First-principles data

With PBEsol, we obtain for the trigonal C2NbSi (11-20) surface [P3m1, No. 156] (thickness t = 6.4 Å) a density of states within about 0.2 eV of the Fermi level of 0.326 states/eV per atom.
Calculations on tetragonal AlGa2Ta [I-4m2, No. 119] with PBE (remark: doubtful: it includes the strain energy of another functional's geometry) yield a formation energy of -0.22 eV/atom.
With HSE06@PBE, we obtain for neutral antisite selenium on the tellurium sublattice (Se_Te) (site 1 of 2) in a sheet of ordered AlTe0.5Se0.125S0.375 (simulation box of 32 atoms) (remark: doubtful) an electron affinity of 3.54 eV.
With r2SCAN, we obtain for a boron-on-silicon substitution (B_Si) (next to 4 C) in monoclinic C3GeSi4 [Pm, No. 6] (on 1 of 16 sublattice sites) a substitution energy of 1.21 eV.
Calculations on the tetragonal AsCu2 (001) surface [P4/nmm, No. 129] (thickness t = 17.8 Å) with PBE+D3(BJ) yield a work function of 4.60 eV.
With PBEsol, we obtain for hexagonal PtSiV [P63/mmc, No. 194] a volume of 13.6 Å³/atom.
Calculations on Ga3AlAs4 [P3m1] with PBEsol yield a volume of 23.0 Å³/atom.
Calculations on IrO2 [P42/mnm] with LDA yield a density of states within about 0.2 eV of the Fermi level of 0.449 states/eV per atom.